formula	space group	system	functional	lowest optical phonon at the zone centre (negative if imaginary) [cm⁻¹]
cubic mercury telluride	#216	+1.5% isotropic strain within the (110) plane	DFT-PBEsol	102.8